First-principles data

Formula & Functional & Result \\
\hline
monolayer PtSeTe stacked on monolayer SnS & r²SCAN+rVV10 with HSE06 band edges & conduction band offset of PtSeTe with respect to SnS -0.665 eV \\
ZrSe2 on HfNBr & r²SCAN+rVV10 with HSE06 band edges & conduction band offset of ZrSe$_{2}$ with respect to HfNBr -0.898 eV \\